DFT results

Sr3V2O8 (space group R-3m), face: (0 0 1); a learned potential, on slabs that it relaxed and DFT didn't; mean surface energy of the equilibrium shape, from slabs that a learned potential relaxed and DFT didn't 0.80 J/m²; share of the equilibrium shape on its main form of face, from slabs that a learned potential relaxed and DFT didn't 48 %; flatness of the equilibrium shape, from slabs that a learned potential relaxed and DFT didn't 1.085; elongation of the equilibrium shape, from slabs that a learned potential relaxed and DFT didn't 1; sphericity of the equilibrium shape, from slabs that a learned potential relaxed and DFT didn't 0.94; share of the equilibrium shape on {001}, from slabs that a learned potential relaxed and DFT didn't 3 %
arsenopyrite-type RuSbTe (space group P21/c); a learned potential, on slabs that it relaxed and DFT didn't; mean surface energy of the equilibrium shape, from slabs that a learned potential relaxed and DFT didn't 1.43 J/m²; share of the equilibrium shape on its main form of face, from slabs that a learned potential relaxed and DFT didn't 20 %; flatness of the equilibrium shape, from slabs that a learned potential relaxed and DFT didn't 1.05; elongation of the equilibrium shape, from slabs that a learned potential relaxed and DFT didn't 1.01; sphericity of the equilibrium shape, from slabs that a learned potential relaxed and DFT didn't 0.94